Calculated properties

amorphous indium zinc oxide with an atomic In:Zn ratio of 5:1, In atom (bonded to 6 O at 2.08 to 2.32 Å), defect-free, quenched sample 5 by r2SCAN (remark: such values missed their lab check, which had only other elements; a learned potential made the glass) → C_Q(¹¹⁵In) 199 MHz, electric field gradient asymmetry parameter 0.89
amorphous InGaZnO_x (In/Ga/Zn molar ratio 5/1/3), O atom (bonded to 1 Ga and 3 Zn; 2.88 Å from the defect) at an O vacancy (charge +2; the missing O was bonded to 2 In and 2 Zn; nearest metals In at 2.1 Å, Zn at 2.4 Å, In at 2.6 Å, Zn at 2.8 Å and Zn at 2.8 Å) by HSE06 on r2SCAN geometries (remark: such values missed their lab check; a learned potential made the glass; includes a lasting rearrangement of the glass) → ¹⁷O NMR quadrupolar coupling parameter C_Q -1.44 MHz
single Si vacancy in the near-interface region of HfO₂ on (001)-oriented Si, 0.3 Å into the Si from interface 2, the lower (001) face of Si against HfO2, at a site bonded to 2 O + 2 Si, Fermi level at the VBM of Si, against Si by HISS (remark: one site in one model; includes a wider rearrangement of the stack; not converged with the cell's size; not checked against measurements) → formation energy of the defect with charge q = -2 4.60 eV
α-cristobalite SiO2(101) with 4.9 single silanols per nm², reaction O-H* + Mg(EtCp)2 → O-Mg(EtCp)* + EtCpH (first ligand exchange), 1.63 nm² cell by RPBE//r2SCAN+rVV10 (remark: r2SCAN+rVV10 missed its lab check on barriers; the path ends above the lowest product, and the step's own rise may be far lower) → largest energy rise from any state to any later state along the reaction coordinate, including product desorption 0.85 eV